DFT results

crystal	symmetry	theory	phonon cutoff energy [meV]
rock-salt LaSb	Fm-3m	PBEsol + spin-orbit coupling	19
yttrium boride YB4	P4/mbm	DFT-r2SCAN	150
Sr-Zn compound Sr5Zn3	P4/mmm	DFT-r2SCAN	15
lithium praseodymium germanide Li4Pr3Ge4	Immm	DFT-r2SCAN	55